DFT results

compound & system & theory & remark & result \\
\hline
F out-diffusion at Al-terminated NiAl(100) & least strongly bound atom of the F adlayer (4.5 nm⁻², 3 per cell), from its lowest-energy site within 2.15 Å below the surface to its lowest-energy adsorption site, other adatoms remaining on the surface & BEEF-vdW on rescaled rev-vdW-DF2 geometries & not checked against measurements; metastable, as a structure with another adatom moved lies lower; a lower minimum on the inner side makes the barrier from there higher; the saddle leads to a state with another adatom moved & overall energy barrier without zero-point correction 0.72 eV \\
hydroxylated monoclinic HfO$_2$ ($\bar{1}$11) surface with 2.3 terminal OH/nm² and 2.3 bridging OH/nm² & etch step *Hf + *OH + HF(g) + HF(g) → *Hf-F + HF(g) + H2O(g) (HF turning OH into H2O, with a second HF as the proton's relay), surface unit cell of 1.31 nm² & r2SCAN+rVV10 & not checked against measurements; a better way to the gas may need less; no saddle was found & overall barrier including desorption (largest rise from any state to a later one) 2.53 eV \\
N diffusion toward the bulk at the Ru(10$\bar{1}$1) surface & 7 N adatoms per cell (10.6 per nm²), the least tightly bound one going from its lowest-energy adsorbed state to its lowest-energy absorbed state up to 2.15 Å deep, the rest staying on the surface & RPBE on rescaled rev-vdW-DF2 geometries & not checked against measurements; metastable, as a structure with two adatoms bonded lies lower; the highest saddle may be that of a move along the surface & overall energy barrier without zero-point correction 1.40 eV \\
clean bixbyite In$_2$O$_3$(111) surface & etch step *OH + *OH → *O + H2O(g) (H2O forming from OH and a neighbouring OH; once the site has reacted with 2 HCl), 1.78 nm² supercell & rev-vdW-DF2//r2SCAN+rVV10 & not checked against measurements; a better way to the gas may need less; the initial surface may have a lower form & overall energy barrier (largest increase from any state to a subsequent one, including desorption) 2.48 eV \\
α-cristobalite SiO$_2$ (101) slab, NH$_2$ coverage 4.9 nm⁻² & etch step (*O)SiF3 + HF(g) + H2O(g) → *OH + H2O(g) + SiF4(g) (HF breaking the last Si-O back bond, with H2O as the proton's relay; once the site has reacted with 2 HF), 1.63 nm² supercell & r2SCAN+rVV10 & this method missed its lab check on barriers; a better way to the gas may need less; a higher saddle may lie on the way; a lower path may exist; a proton is already shared or passed in the adsorbed state; the saddle covers only a later part of the step; the surface is metastable, as it has a lower form & overall energy barrier (largest increase from any state to a subsequent one, including desorption) 1.45 eV \\
inward diffusion of P at the Si-terminated CoSi2(111) surface & 2.0 P atoms/nm², from its most stable site on the surface to that up to 2.58 Å deep & rev-vdW-DF2 & not checked against measurements; the thin clean slab is slightly more stable with its upper planes slid; the saddle leads to a state with a displaced host atom & overall energy barrier without zero-point correction 3.20 eV; change in the energy barrier on including zero-point energy 0 eV \\
O diffusion toward the bulk at the Ti(0001) surface & 1.9 O atoms per nm², from the lowest-energy adsorption site to the lowest-energy subsurface site at depth ≤ 2.15 Å & BEEF-vdW on rescaled rev-vdW-DF2 geometries & the same calculation in rev-vdW-DF2 missed its lab check; magnetic, but relaxed without spin & overall energy barrier without zero-point correction 1.76 eV \\
N out-diffusion at the Si/Ti-terminated (131) face of C54-type TiSi$_2$ & axes a < b < c, the most weakly bound atom of an adsorbed layer of 9.5 N atoms/nm² (7 per cell), with the others left on the surface, from its most stable site up to 2.15 Å deep to that on the surface & BEEF-vdW on rescaled rev-vdW-DF2 geometries & not checked against measurements; the layer reconstructs the surface, and other reconstructions may be lower; a lower route may have been missed & overall energy barrier without zero-point correction 2.09 eV \\
HfF$_4$(100) with one added HfF$_4$ unit & ligand transfer F* + Sn(acac)2 → acac* + SnF(acac), which hands acac to the added Hf atom (originally bonded to 6 F), surface unit cell of 1.52 nm² & HSE06-D3(BJ)//r2SCAN+rVV10 & r2SCAN+rVV10 missed its lab check on barriers; a lower path may exist; a more strongly bound state lies off this path & overall barrier including desorption (largest rise from any state to a later one) 1.40 eV \\
H-terminated Ge(100)-(2×1) (one H per dimer atom) & etch step (*Ge)2(*GeH)Ge• + Br2(g) → (*Ge)2(*GeH)GeBr + Br(g) (the dangling bond taking Br from Br2), 1.28 nm² supercell & RPBE//r2SCAN+rVV10 & r2SCAN+rVV10 missed its lab check on barriers; no saddle was found; other bonds change too; semilocal DFT tends to lower or remove radicals' barriers & overall energy barrier (largest increase from any state to a subsequent one, including desorption) 0.88 eV \\
outward diffusion of F at the Al/Co-terminated CoAl(110) surface & the most weakly bound atom of an adsorbed layer of 4.4 F atoms/nm² (3 per cell), with the others left on the surface, from its most stable site up to 2.15 Å deep to that on the surface & rev-vdW-DF2 & not checked against measurements & overall energy barrier without zero-point correction 0.08 eV; change in the energy barrier on including zero-point energy -0.03 eV; pre-exponential factor at 300 °C 8.7e+12 s⁻¹ \\
F diffusion toward the bulk at the Rh(111) surface & the most weakly bound atom of an adsorbed layer of 5.3 F atoms/nm² (3 per cell), with the others left on the surface, from its most stable site on the surface to that 2.15 to 4.3 Å deep & r2SCAN+rVV10 on rescaled rev-vdW-DF2 geometries & not checked against measurements; the slab may have a lower magnetic state; a lower route may have been missed & overall energy barrier without zero-point correction 5.89 eV \\
indiffusion of atomic nitrogen at the silicon/titanium-terminated Ti$_5$Si$_3$(0001) surface & N coverage 4.2 nm⁻² (2 per cell), least strongly bound atom, lowest-energy subsurface site at depth ≤ 2.15 Å → lowest-energy site at depth 2.15–4.3 Å, others stay on the surface & BEEF-vdW on rescaled rev-vdW-DF2 geometries & not checked against measurements & overall energy barrier without zero-point correction 2.62 eV \\
β-Si$_3$N$_4$(0001) with 6.0 × 10^14 cm⁻² NH$_2$ and 6.0 × 10^14 cm⁻² NH & etch step (*N)2(*NH)SiF + HF(g) + HF(g) → (*N)(*NH)SiF2 + *NH + HF(g) (HF breaking the Si-N back bond (to *N), with a second HF as the proton's relay), surface unit cell of 1.50 nm² & ωB97M-V//r2SCAN+rVV10 & r2SCAN+rVV10 missed its lab check on barriers; a barrierless path may exist; a better way to the gas may need less; a higher saddle may lie on the way; the saddle covers only part of the step & overall barrier including desorption (largest rise from any state to a later one) 1.55 eV \\
H out-diffusion at the Mo/Si-terminated tetragonal MoSi$_2$(110) surface & 5 H adatoms per cell (9.3 per nm²), the least tightly bound one going from its lowest-energy absorbed state 2.15–4.3 Å deep to the lowest-energy one up to 2.15 Å deep, the rest staying on the surface & rev-vdW-DF2 & not checked against measurements & overall energy barrier without zero-point correction 0.43 eV; change in the energy barrier on including zero-point energy 0 eV; pre-exponential factor at 300 °C 9.9e+12 s⁻¹ \\
hydroxylated β-Ga$_2$O$_3$(010) (5.8 nm⁻² terminal OH, 5.8 nm⁻² bridging OH) & etch step *Ga + *OH + HI(g) → *Ga-I + H2O(g) (HI turning OH into H2O), 1.37 nm² supercell & RPBE//r2SCAN+rVV10 & not checked against measurements; a barrierless path may exist; a better way to the gas may need less; a higher saddle may lie on the way; the saddle covers only a later part of the step & overall energy barrier (largest increase from any state to a subsequent one, including desorption) 0.57 eV \\
subsurface F migration toward the (110) surface of Nb & 1.6 at./nm² of F, subsurface-to-surface migration between the most stable sites, starting depth up to 2.15 Å & rev-vdW-DF2 & not checked against measurements & overall energy barrier without zero-point correction 0.21 eV; change in the energy barrier on including zero-point energy 0 eV; pre-exponential factor at 300 °C 2.9e+12 s⁻¹ \\
Co(0001) with 1.2 F/nm² on the terrace & etch step *Co + *F → CoF(g) (the Co is an adatom, and takes F from the terrace), surface unit cell of 0.84 nm² & rev-vdW-DF2//r2SCAN+rVV10 & not checked against measurements; the open-shell product is less sure & overall barrier including desorption (largest rise from any state to a later one) 3.55 eV \\
H-terminated Si(100)-(2×1) (one H per dimer atom) & etch step (*Si)2(*SiH)Si• + F2(g) → (*Si)2(*SiH)SiF + F(g) (the dangling bond taking F from F2), 1.18 nm² supercell & HSE06-D3(BJ)//r2SCAN+rVV10 with a ωB97M-V cluster correction & r2SCAN+rVV10 missed its lab check on barriers; no saddle was found; other bonds change too; semilocal DFT tends to lower or remove radicals' barriers & overall energy barrier (largest increase from any state to a subsequent one, including desorption) 3.94 eV \\
CdF$_2$(111) facet & ligand transfer F* + SiHCl(CH3)2 → Cl* + SiHF(CH3)2, which hands Cl to a top Cd atom (originally bonded to 7 F), surface unit cell of 1.50 nm² & r2SCAN+rVV10 & this method missed its lab check on barriers; a more strongly bound state lies off this path & overall barrier including desorption (largest rise from any state to a later one) 0.47 eV \\
F-terminated wurtzite ZnO(10$\bar{1}$0) with 11.9 F/nm² & ligand transfer F* + BF2Cl → Cl* + BF3, which hands Cl to a top Zn atom (originally bonded to 4 F and 1 O), surface unit cell of 1.34 nm² & rev-vdW-DF2//r2SCAN+rVV10 & r2SCAN+rVV10 missed its lab check on barriers; no saddle was found; the barrier from the intact adsorbed state is unknown; the surface is metastable, as it has a lower form & overall barrier including desorption (largest rise from any state to a later one) 0.57 eV \\
α-AlF$_3$(01$\bar{1}$2) + 1 AlF$_3$ & ligand transfer F* + CCl4 → Cl* + CFCl3, which hands Cl to the added Al atom (originally bonded to 5 F), surface unit cell of 1.92 nm² & HSE06-D3(BJ)//r2SCAN+rVV10 & r2SCAN+rVV10 missed its lab check on barriers; a higher saddle may lie on the way; includes a rearrangement after desorption; the barrier may be largely the molecule's release from another site & overall barrier including desorption (largest rise from any state to a later one) 1.45 eV \\
bare (110) facet of GaSb & etch step *Ga + *SbH2 + HF(g) → *Ga-F + SbH3(g) (HF turning SbH2 into SbH3; once the site has reacted with 2 HF), surface unit cell of 1.58 nm² & rev-vdW-DF2//r2SCAN+rVV10 & not checked against measurements; a better way to the gas may need less; a higher saddle may lie on the way; the reference surface relaxed to a lower form & overall barrier including desorption (largest rise from any state to a later one) 1.37 eV \\
hydroxylated bixbyite Y$_2$O$_3$(111), OH_br density = 3.1 nm⁻² (br = bridging) & reaction OH* + aniline → NHPh* + H2O (surface group's replacement), surface cell area 1.94 nm² & rev-vdW-DF2//r2SCAN+rVV10 & not checked against measurements; a higher saddle may lie on the way; the path ends above the lowest product, and the step's own rise may be far lower; the product isn't quite the equation's & overall energy barrier including desorption (largest rise from any state to a later one) 1.99 eV \\